Simulation summary

crystal	symmetry	case	method	remark	result
a-InGaO (In:Ga = 1:2)	-	48 Ga atoms, defect-free, melt-quenched sample 4	HSE06 on r2SCAN geometries	such values missed their lab check; a learned potential made the glass	absolute gallium-71 quadrupolar coupling C_Q averaged over all gallium atoms 17.4 MHz; mean gallium-71 quadrupolar coupling magnitude C_Q for the 26 atoms with 4 oxygen nearest neighbours 19.2 MHz; mean gallium-71 quadrupolar coupling magnitude C_Q for the 19 atoms with 5 oxygen nearest neighbours 16.2 MHz; mean gallium-71 quadrupolar coupling magnitude C_Q for the 3 atoms with 6 oxygen nearest neighbours 9.7 MHz
second transition state in the aqueous cleavage of the Ge-Ge bond of Ge(GeH3)(OH)2-GeH3 (a cluster model of germanium) by HF	-	2 further explicit waters, etchant at 1 mol/L, direct path with no adduct; at this point: H transfer	B3LYP-D4/C-PCM	-	length of the Ge–Ge bond to the leaving group 4.186 Å; imaginary frequency magnitude 306 cm-1
an O vacancy near the interface of amorphous Al2O3 on ZnO(11-20)	-	2.1 Å into the amorphous Al2O3 from interface 1, at a site bonded to 3 Al, Fermi level at the VBM of ZnO, against O2 molecules	HSE06 hybrid DFT	one site in one model; not converged with the cell's size; a lower structure may be missing; not checked against measurements	formation energy for a defect charge of +2 -1.51 eV
*CH3C(CH3)NCCH2 decomposition to *CH3CCH3 + *CH2CN over the Ni/Si-terminated (010) facet of NiSi (lattice constants b < a < c)	-	-	harmonic transition-state theory on RPBE//rev-vdW-DF2	-	log₁₀ of the forward rate constant k_f (s⁻¹) at 200 °C 1.4; log₁₀ of the forward rate constant k_f (s⁻¹) at 300 °C 3.6; log₁₀ of the forward rate constant k_f (s⁻¹) at 400 °C 5.1; log10 of the reverse rate coefficient in s⁻¹ per surface site at 300 °C, for unit coverages of the reacting species 1.8
elemental silicon	-	complex of a S substitutional and a Zn substitutional, charge +1, spin 1/2, about Cs symmetry, nucleus: Si with 3 Si at 2.33 to 2.35 Å and 1 Zn at 2.34 Å, 3.97 Å from the atom with the most spin	HSE06 hybrid DFT	probably depends on the cell's size	atomic spin population (Voronoi partitioning) 0.005 electrons; PAW-sphere s spin population of the atom -0.001 electrons; p-projected spin magnetization within the atom's PAW sphere 0.001 electrons; integrated d spin density inside the atomic PAW sphere 0.002 electrons
amorphous In-Ga-Zn oxide (In:Ga:Zn = 3:2:1)	-	H atom (neighbours Ga at 1.64 Å (which has 3 O), Zn at 1.89 Å (4 O); nearest O at 2.64 and 2.66 Å) at an O vacancy holding one H (charge +1; as H on metal; the missing O was bonded to 1 Ga and 3 Zn; nearest metals Ga at 1.8 Å, Zn at 2.1 Å, Zn at 2.4 Å, Zn at 2.5 Å and In at 3.2 Å)	HSE06 on r2SCAN geometries	such values missed their lab check, which had only other elements; a learned potential made the glass	nuclear quadrupole coupling constant C_Q of ²H 0.068 MHz; asymmetry parameter of the nuclear quadrupole interaction 0.28
gas-phase dissociation Pt(OH)(dmap) → Pt(OH) + dmap	-	dmap: 1-dimethylamino-2-propoxo	B2GP-PLYP-D3(BJ)//ωB97X-D3(BJ)	not checked against measurements	BDE(0 K) 4.40 eV
interstitial Fe near the interface of Si4O5N2 on Si(001)	-	0.2 Å into the Si from interface 2, bonded to 1 N + 4 Si at charge +2, bonded to 1 N + 5 Si at charge -1	HSE06 hybrid DFT	one site in one model; one charge is only metastable; includes a wider rearrangement of the stack; not converged with the cell's size	+2/+1 trap level above the silicon valence band edge -1.04 eV; E_C − E_t (+2/+1, Si) 2.16 eV; +2/+1 trap level above the valence band edge of amorphous Si4O5N2 1.18 eV; separation between the amorphous Si4O5N2 conduction-band edge and the +2/+1 trap level, E_C − E_t 4.83 eV; 0/-1 trap level above the silicon valence band edge 1.98 eV; E_C − E_t (0/-1, Si) -0.85 eV
the reaction SiBrCl* → SiBr* + Cl* on Sc/Si-terminated ScSi(010) (axes c < a < b)	-	-	harmonic transition-state theory on RPBE//rev-vdW-DF2	the barrier may be far too high, as the path may not begin at the reactant's lowest pose; the saddle is mainly another motion than the bond's breaking	log₁₀ of the forward rate constant k_f (s⁻¹) at 200 °C 8.2; log₁₀ of the forward rate constant k_f (s⁻¹) at 300 °C 9.0; log₁₀ of the forward rate constant k_f (s⁻¹) at 400 °C 9.5
a-Al2O3 terminated by OH at an areal density of 7.2 nm⁻²	-	gain peak (mostly the bend of OH bonded to two Al; the higher in wavenumber of 2 such) in the infrared difference spectrum (after less before, reacting groups only, field normal to the surface, 20 cm-1 line width) of the step O-H* + HfCl4 → O-HfCl3* + HCl, lateral cell size 1.1 nm²	r2SCAN+rVV10	not checked against measurements; one small patch, and a learned potential made the glass; other bonds also changed, which the equation doesn't show; the product may have lower forms	infrared intensity per cell of a single line as high as the gain peak 5.2 km/mol
W on the Ni site at the coincidence interface between NiAl(110) and O-terminated α-quartz SiO2(0001)	-	interfacial solute density of one atom per 1.74 nm², 15:8 surface cells in coincidence at 30°, SiO2 side strained by 2.9% and 0.8%	DFT (PBEsol)	the same calculation in r2SCAN missed its lab check; an idealized interface, with no sites tried inside the SiO2; the partner has distorted; the conductor would break within itself first; the fracture surfaces are metastable; the bare oxygen-rich face may have a lower form	ΔW_sep per solute atom (Rice-Wang), solute on the NiAl fracture surface, negative for embrittlement 0.03 eV
second TS in HCl-induced cleavage of the In-O bond of In(OH)2(H2O)-OSi(OH)3 in water (cluster model of an In silicate)	-	3 further explicit waters, etchant at 1 mol/L, its parts already together, a path on which the metal first binds the new group; at this point: 2 H transfers	B3LYP-D4/C-PCM	-	In(central)–O(leaving) bond length 2.278 Å; imaginary frequency magnitude 634 cm-1
titanium diboride	#191	solute Ga atoms, rich limits from the elemental reference phases or the onset of spontaneous vacancy formation, neglecting secondary compound phases	RPBE on r2SCAN geometries	not checked against measurements; may not be converged with the cell's size; this route is in doubt	activation energy for interstitial diffusion at equilibrium under Ti-rich conditions, referenced to the most stable site 9.33 eV; activation energy for interstitial diffusion at equilibrium under B-rich conditions, referenced to the most stable site 9.75 eV
reaction of PtCl2(CO)2 with SiHCl3 to form Pt(SiCl3)Cl(CO)2 and HCl in the gas phase	-	-	transition-state theory with Eckart tunneling on ωB97M-V//ωB97X-D3(BJ)	not checked against measurements; a lower saddle may exist	common logarithm of the limiting high-pressure reaction probability per collision at 100 °C -23.0; common logarithm of the limiting high-pressure reaction probability per collision at 200 °C -19.4; common logarithm of the limiting high-pressure reaction probability per collision at 300 °C -17.0; common logarithm of the limiting high-pressure reaction probability per collision at 400 °C -15.4
gas-phase abstraction Ru(CH3)Cp(CO)2 + O → Ru(CH2)Cp(CO)2 + OH	-	-	PW6B95-D3(BJ)//ωB97X-D3(BJ)	the same calculation in ωB97M-V missed its lab check on transition metals' reaction enthalpies	ΔH_r(T = 298 K) -12.8 kJ/mol
clean (10-10) facet of GaN	-	ordered monolayer of the amine C10H6F17N (R-NH2 → RNH2*, R = 1H,1H,2H,2H-perfluorodecyl), 2.03 × 10¹⁴ molecules/cm², 1 per cell	r2SCAN+rVV10 on rev-vdW-DF2 geometries	this kind of calculation missed its lab check; such changes were mostly too negative; protons moved, so the layer isn't quite the equation's product	vacuum level shift ΔE_vac on coating, excluding band bending -0.27 eV
Ag-doped polar orthorhombic HfO2 (Pca2₁) with Ag on 6.25% of cation sites and charge-compensating vacancies on 4.69% of O sites	-	zero stress, one Hf30Ag2O61 SQS supercell, coherent switching, oxygen moving across the cation planes, Pbcm pathway	HSE06 on r2SCAN+rVV10 geometries	not checked against measurements	ferroelectric switching barrier 200.7 meV per formula unit
reaction SiH4* → SiH3* + H* on Si-terminated C54-TiSi2(111) precovered with 3.9 (Cp) per nm²	-	simulation cell of 1.82 nm² in the surface plane	harmonic transition-state theory on rev-vdW-DF2	this method missed its lab check on clean surfaces' barriers; the layer has a lower arrangement that the search missed; the saddle has no imaginary mode on a rigid slab; the barrier may be too low, as DFT didn't follow the whole path	log₁₀ of the forward rate constant k_f (s⁻¹) at 200 °C 2.9; log₁₀ of the forward rate constant k_f (s⁻¹) at 300 °C 4.1; log₁₀ of the forward rate constant k_f (s⁻¹) at 400 °C 4.9; log10(s_r) at 300 °C, with s_r the reactive sticking coefficient without blocking by the layer -7.7
(Mg, W) co-doped rutile TiO2 with 1 Mg and 1 W on Ti sites in 16 formula units	-	lowest-energy arrangement found, fully relaxed cell, space group Fmm2, ideal rutile cell axes a ≤ b, monodomain at 0 K, strain held fixed	DFT (PBEsol)	the same calculation in r2SCAN+rVV10 missed its lab check; functionals disagree on how polar it is; seems to include a switch that may be irreversible; the cell is polar, so this may be a frozen ferroelectric's response; undoped rutile TiO2 comes out much too soft	effective k value along c over ±1 MV/cm 293; change in c-axis polarization on applying 1 MV/cm along c with the stiffer polarity 19.28 μC cm⁻²; energy storage density at 1 MV/cm in the stiffer direction along the c axis 7.62 J/cm³; induced polarization at 1 MV/cm in the softer direction along the c axis 32.41 μC cm⁻²; capacitive energy density at a c-axis field of 1 MV/cm (dielectrically softer polarity) 10.32 J/cm³
intermediate of the gas-phase ligand exchange Ni(CH2CHCH2)Cp + Al(C2H5)3 → Ni(C2H5)Cp + Al(CH2CHCH2)(C2H5)2	-	singlet state, old and new bonds both present	PBE0-D3(BJ)//ωB97X-D3(BJ)	not checked against measurements	enthalpy relative to the separated reactants at 298 K -15.3 kJ/mol
hexagonal lanthanum(III) oxide	-	complex of a F substitutional on O and a Ge substitutional on La, q = +2, O site (6 × La, 2.73 Å)	r2SCAN meta-GGA	such values missed their lab check, which had only other elements	initial-state contribution to the La 3d XPS binding-energy shift from the pristine crystal, averaged over 2 atoms 2.9 Å from the defect centre 0.47 eV; initial-state contribution to the La 3d XPS binding-energy shift from the pristine crystal, averaged over 2 atoms 3.3 Å from the defect centre 0.28 eV; initial-state La 3d BE shift vs. pristine bulk (one atom at 4.2 Å from the defect center, lower-valued of 2 distinct environments there) 0.18 eV; La 3d BE shift vs. defect-free bulk in the initial-state approximation (single atom 4.2 Å from the defect centre, higher-valued of 2 environments at this distance) 0.29 eV; initial-state contribution to the La 3d XPS binding-energy shift from the pristine crystal, averaged over 2 atoms 5.0 Å from the defect centre 0.37 eV
(101)-oriented alpha-cristobalite SiO2 with a silanol number of 4.9 OH/nm2 (all single silanols)	-	reaction O-GeF3* + H2O → O-GeF2(OH)* + HF (co-reactant's ligand exchange; following O-H* + GeF4 → O-GeF3* + HF; the grafted Ge is bonded to one O of the surface), periodic cell with a 1.63 nm² cross section	transition-state theory on rev-vdW-DF2//r2SCAN+rVV10	r2SCAN+rVV10 missed its lab check on barriers; a higher saddle may lie on the way; the products lie above the transition state	log10 of the number of barrier crossings per second per free site from the gas at 1 Torr and 200 °C 4.6; log10 of the number of barrier crossings per second per free site from the gas at 1 Torr and 300 °C 3.8; log10 of the number of barrier crossings per second per free site from the gas at 1 Torr and 400 °C 3.2; log10 k for the surface reaction of the adsorbed reactant (k in s⁻¹, 100 °C) 8.7; log10 k for the surface reaction of the adsorbed reactant (k in s⁻¹, 200 °C) 9.3; log10 k for the surface reaction of the adsorbed reactant (k in s⁻¹, 300 °C) 9.8
a-InZnO (In:Zn = 1:3)	-	Zn atom (bonded to 4 O; 3.51 Å from the defect) at an O vacancy with one H 2.5 Å away (charge -1; as H on metal; the missing O was bonded to 1 In and 3 Zn; the metals nearest to the vacant site are Zn at 1.5 Å, Zn at 1.7 Å, In at 2.1 Å, Zn at 2.1 Å and Zn at 3.1 Å)	r2SCAN meta-GGA	not checked against measurements; a learned potential made the glass; it may ionize in a larger cell; metals trap two of the electrons, and in HSE06 such forms are almost never as stable as charge +1; without the cell's charged background, about 0.2 eV higher per unit of positive charge; with the core hole its sign may differ	initial-state Zn 1s binding energy relative to the average for zinc in the defect-free film 0.03 eV; Zn 1s binding energy shift in the initial-state approximation, relative to the same atom without the defect 0.12 eV
HfO2:Ba (6.25 cat%) in the monoclinic P21/c phase with compensating V_O on 3.12% of sites	-	ε_xx = ε_yy = +2% referred to the polar phase's (111) plane, this phase's own lowest-energy orientation, one SQS realization, Hf30Ba2O62	r2SCAN+rVV10	not checked against measurements; the monoclinic phase is strongly distorted	⟨ε^S⟩, static relative permittivity 26.4; out-of-plane static dielectric constant at constant strain, long axis about 55° and twofold axis about 55° off the film normal, the normal lying in its acute angle 22.1; average high-frequency dielectric constant ε_∞ 4.49; lowest principal static κ at fixed strain 18.0; middle principal static relative permittivity at fixed strain 23.4; largest principal static dielectric constant at fixed strain 37.8